| compound | space group | case | functional | remark | result |
|---|---|---|---|---|---|
| hexagonal InTa3Bi5 | P6/mmm | (10-10) in-plane biaxial strain of -3% | DFT-PBEsol | - | volume 26.7 Å³/atom |
| tetragonal CrFe2Co | I-4m2 | keeping the CrFe2Rh lattice | optB86b-vdW | doubtful | net magnetic moment 0.82 μB/atom |
| monoclinic CaMgHg2Zn3S7 | Cm | under 1 GPa | DFT-HSE06 | - | longest distance from S to its first shell of neighbours 2.688 Å; change in volume -1.593 % |
| ZrAlNi6 | P4/mmm | on the lattice of ZrCoNi6 | AM05 | - | density of states within about 0.2 eV of the Fermi level 0.792 states/eV per atom |
| orthorhombic AuCuZn2 | Pmmn | - | PET-OMat-S (machine-learned potential) | without LO-TO splitting | highest zone-center phonon frequency 197 cm-1 |
| rhombohedral Cd5Zn3Se6Te2 | R3m | - | optPBE-vdW | doubtful: it includes the strain energy of another functional's geometry | formation energy -0.55 eV/atom |
| rhombohedral Ba2SrTa2O8 | R-3m | - | DFT-HSE06 | - | volume 17.2 Å³/atom |
| YSb2O4Cl | P4/mmm | - | WC | - | volume 15.1 Å³/atom |